Simulation summary

We ran DFT-r2SCAN on AlCuRu (F-43m, #216) (+3% isotropic strain within the (111) plane) and found that its V/N is 15.1 Å³/atom.

We ran r²SCAN+rVV10 on Pb4CI4 (I4/mmm, #139) and found that its D(E) averaged from about 0.2 eV below to about 0.2 eV above EF is 0.323 states/eV per atom.

When VNb2Ta3N6 (P3, #143) (biaxially strained by +2.4% in the (0001) plane, cell otherwise fixed) is calculated with DFT (LDA), the D(E) averaged from about 0.4 eV below to about 0.4 eV above EF is 0.171 states/eV per atom.

We ran HSE06@PBE on ordered Cd0.75Zn0.25F2 (Cmmm, #65) and found that its calculated lowest direct band-gap energy E_dir is 5.088 eV.